Calculated properties

tetragonal Rb$_{7}$Cu$_{5}$Nb$_{4}$O$_{4}$Te$_{12}$ [P4$_{2}$/mcm, no. 132] by HSE06 hybrid DFT → calculated smallest direct band-gap energy E$_{g}$,dir 1.38 eV, calculated E$_{g}$ (with SOC) 1.36 eV
tetragonal Li$_{2}$Ag$_{8}$Pb$_{5}$Mg$_{5}$S$_{20}$ [I-4, no. 82] by r2SCAN+rVV10 → ρ 5.68 g cm⁻³, decomposition energy ΔE$_{d}$ (compound minus competing phases) 94 meV per atom, atomization energy per atom 3.52 eV per atom, electronic DOS g(E$_{F}$) 0.26 per eV per atom
hexagonal KCu$_{2}$Au$_{3}$ [P6/mmm, no. 191] by r2SCAN+rVV10 → shear modulus 37 GPa, Young's modulus 99 GPa
orthorhombic K$_{2}$Cd$_{3}$Te$_{4}$ [Pnma, no. 62] by r2SCAN+rVV10 → net spin moment 0.0 μB per atom
orthorhombic Lu$_{2}$YC [Immm, no. 71] by r2SCAN+D4 → highest magnetic moment on any atom 0.20 μB, magnetization 0.00 T, magnitude of the spin polarisation P at the Fermi energy 0.00 %, energy of the lowest non-ferromagnetic order relative to the ferromagnetic state -11 meV per magnetic atom
trigonal BiTiRuO$_{6}$ [P312, no. 149] by r2SCAN meta-GGA → net spin moment 0.0 μB per atom
MgNiSi2O6 [P21/c] by r2SCAN+U → net spin moment 0.0 μB per atom
monoclinic PtIn [C2/m, no. 12], (51-1)-oriented surface by r2SCAN meta-GGA → electron work function 4.6 eV
cubic WFeGe [F-43m, no. 216] by HSE06 hybrid DFT → calculated smallest direct band-gap energy E$_{g}$,dir 1.79 eV
tetragonal Mn$_{2}$RhAg [P4/mmm, no. 123], (001)-oriented surface, slab: large by RPBE → E$_{ad}$ of H using RPBE -0.24 eV, E$_{ad}$ of N using RPBE -0.86 eV, ΔE_H* − ΔE_N* (RPBE) 0.62 eV
orthorhombic CaCd(AsO$_{4}$)(OH) [P2$_{1}$2$_{1}$2$_{1}$, no. 19] by r2SCAN meta-GGA → bulk modulus B$_{0}$ 75 GPa
Na2Ge2Se5 [Cmcm] by r2SCAN+rVV10 → net spin moment 0.0 μB per atom
tetragonal Ni$_{4}$PtB$_{3}$ [I4/mcm, no. 140], (111)-oriented surface, NM calculation by r2SCAN meta-GGA (remark: perhaps lowered by a distortion) → surface energy 1.7 J/m²
cubic TlSbO$_{3}$ [Fd-3m, no. 227] by r2SCAN meta-GGA → formation energy -1.3 eV per atom
trigonal Ga$_{11}$Al$_{12}$Ge$_{2}$As$_{23}$ [P3m1, no. 156] by G0W0 with the Wannier-Mott model (from r2SCAN) (remark: with the binding by the Wannier-Mott model) → calculated E$_{g}$^opt (G0W0+BSE) 0.84 eV
monoclinic Li$_{3}$Zr$_{12}$O$_{8}$N$_{8}$ [P2/m, no. 10] by r2SCAN meta-GGA → formation energy -2.4 eV per atom
hexagonal Hf$_{2}$OsAl$_{3}$ [P6$_{3}$/mmc, no. 194] by r2SCAN meta-GGA → transport spin polarisation P$_{t}$ (negative for minority spin) 4 %, smallest unscreened plasma frequency for any polarisation direction 2.18 eV, highest Drude plasma frequency along any direction 4.25 eV, resistivity–mean free path product 20.7 10⁻¹⁶ Ω m², resistivity times electron mean free path along the axis where the product is smallest 11.7 10⁻¹⁶ Ω m², ρ$_{0λ}$ along the worst transport axis 33.9 10⁻¹⁶ Ω m²
Ti3Co4Be7Si [R-3m] by r2SCAN meta-GGA → shear modulus 104 GPa, Young's modulus 253 GPa
monoclinic Na$_{2}$Tl$_{5}$Ag$_{3}$Mg$_{2}$Hg$_{2}$S$_{14}$ [P2$_{1}$, no. 4] by r2SCAN meta-GGA → bulk modulus B$_{0}$ 48 GPa
triclinic WMoO$_{6}$ [P-1, no. 2], (110)-oriented surface by r2SCAN+U+rVV10 → surface energy 0.7 J/m²
Cs2Ga(NH2)F4 [P21], (001) surface by r2SCAN meta-GGA → surface energy 0.2 J/m²
BaSnAs2 [I4/mcm], (112) surface by r2SCAN+rVV10 → electron work function 3.6 eV
SrSi3O7 [P21] by r2SCAN meta-GGA → E$_{ST}$(h⁺) 1.36 eV, ε$_{STH}$ − ε$_{VBM}$ 2.94 eV
triclinic NaLiCa$_{2}$Mn$_{2}$V$_{4}$(PO$_{4}$)$_{6}$ [P1, no. 1] by r2SCAN+U → Young's modulus 122 GPa
InGa3Te4 [R3m] by the study of doping limits (r2SCAN+rVV10, against HSE06's band edges) → Fermi-level limit for hole doping, measured upward from the top of the valence band -0.88 eV, n-type dopability limit below the conduction-band minimum (CBM) -0.04 eV
orthorhombic ZnMo$_{2}$O$_{4}$ [Pbcm, no. 57] by r2SCAN+U → net spin moment 0.0 μB per atom
monoclinic VO$_{2}$F [C2/c, no. 15], (001)-oriented surface by r2SCAN+U+rVV10 → ionization potential (IP) 9.0 eV
monoclinic Cu$_{16}$Hg$_{8}$Si$_{7}$PoTe$_{32}$ [Cm, no. 8] by HSEsol → formation energy -0.2 eV per atom
cubic Nb$_{6}$PdAu [Pm-3, no. 200], (211)-oriented surface by r2SCAN meta-GGA → electron work function 4.0 eV
SrMgCdP2 [P21/c], (102) surface by r2SCAN meta-GGA → surface energy 0.6 J/m²
orthorhombic InAlO$_{3}$ [Pnma, no. 62], H$_\text{i}$ defect by the study of a defect in DD-RSH-CAM (with r2SCAN's lattice and size correction) → DD-RSH-CAM defect formation energy of the +1 hydrogen interstitial at the valence band edge (relative to gaseous H$_{2}$) -2.59 eV
Mg30HgZnSe31 [P4mm] by r2SCAN+rVV10 → ρ 4.43 g cm⁻³, decomposition energy ΔE$_{d}$ (compound minus competing phases) 33 meV per atom, atomization energy per atom 3.62 eV per atom